Calculations on rhombohedral GdBiTe3 (space group R3m) with DFT (r2SCAN) yield a bulk modulus B0 of 22 GPa.
Calculations on monoclinic Co2Nb4Te13 (space group C2/m) with r2SCAN+rVV10 yield a bulk modulus B0 of 33 GPa.